First-principles data

formula & space group & case & functional & DOS near EF (about ±0.4 eV) [states/eV per atom] \\
\hline
Ba₄MgIn & P4/mmm, #123 & neutral V(Ba) defect (4-fold site), supercell of 24 atoms & DFT-PBEsol & 1.130 \\